Calculated properties

| formula | space group | case | functional | remark | formation energy [eV/atom] |
|---|---|---|---|---|---|
| trigonal AgCuBr6 | No. 149 | - | vdW-DF2 | - | -0.36 |
| WTa3Se8 | P-6m2 | - | HSE06+D3(BJ) | doubtful: it includes the strain energy of another functional's geometry | -0.82 |
| orthorhombic ordered Cd0.6Zn0.4S0.4Te0.6 | No. 44 | - | LDA | - | -0.50 |
| orthorhombic NaNbF3 | No. 74 | - | LDA | doubtful: it includes the strain energy of another functional's geometry | -2.29 |
| trigonal Nb3Al2Mo4 | No. 164 | - | MACE-MPA-0 (machine-learned potential) | - | -0.11 |
| tetragonal HfTiAg | No. 123 | - | HSE06 | doubtful: it includes the strain energy of another functional's geometry | -0.05 |
| rhombohedral W6Ni7 | No. 166 | - | r2SCAN | - | 0.02 |
| cubic LiScPdNi | No. 216 | - | r²SCAN-L | - | -0.43 |
| monoclinic Al2In4SbPAs4 | No. 8 | - | MACE-MPA-0 (machine-learned potential) | - | -0.28 |
| tetragonal Mn2CuNiSe4 | No. 111 | - | WC | doubtful: it includes the strain energy of another functional's geometry | -0.21 |
| tetragonal Ti3Ru2Pt | No. 123 | - | MACE-MPA-0 (machine-learned potential) | - | -0.76 |
| K2Au2SeS5 | C2 | - | TPSS | doubtful: it includes the strain energy of another functional's geometry | -0.40 |
| monoclinic Co2CuPtRu2Si6 | No. 6 | - | r2SCAN | - | -0.26 |
| rhombohedral Cd6SnSSe6 | No. 160 | - | r²SCAN-L | doubtful: it includes the strain energy of another functional's geometry | -0.59 |
| cubic Pt3Au | No. 221 | - | PBEsol | - | 0.06 |
| C12H16CdN2Te8 | C2/m | - | rVV10 | - | 0.19 |
| LiHgPS4 | I-4 | - | BEEF-vdW | - | -0.53 |
| orthorhombic V2Al | No. 63 | - | PBEsol | - | -0.14 |
| tetragonal LaPt2Al2 | No. 129 | - | r2SCAN | - | -1.21 |
| tetragonal ScMn2In4 | No. 139 | - | MACE-MPA-0 (machine-learned potential) | - | 0.00 |
| orthorhombic ordered PbSe0.8Te0.2 | No. 71 | - | PET-OMat-S (machine-learned potential) | - | -0.53 |
| monoclinic Sr5Pt4 | No. 12 | - | r2SCAN | - | -0.82 |
| HfNiGeSi | P4/nmm | - | LDA | doubtful: it includes the strain energy of another functional's geometry | -0.68 |
| CrWN2 | Cm | - | PBEsol | - | -0.53 |
| tetragonal Pb4CdS4Te | No. 87 | - | MACE-MPA-0 (machine-learned potential) | - | -0.47 |
| tetragonal TiNiFe2Ir2Al2 | No. 115 | - | PBEsol | not the ground state | -0.50 |
| Hf3ZrC2S2 | P-6m2 | P-6m2 order with 15% unlike pairs | r2SCAN | - | -1.56 |
| monoclinic WAu2Ni2 | No. 12 | - | MACE-MPA-0 (machine-learned potential) | - | 0.18 |
| monoclinic Sc4ZrO | No. 15 | - | MS1 | doubtful: it includes the strain energy of another functional's geometry | -1.01 |
| monoclinic Rh2Pt5 | No. 12 | - | PBEsol | - | -0.01 |
| tetragonal ordered Si0.25Ge0.75 | No. 122 | - | r2SCAN | - | 0.01 |
| TaGe2 | P4/nmm | - | HSE06 | - | -0.19 |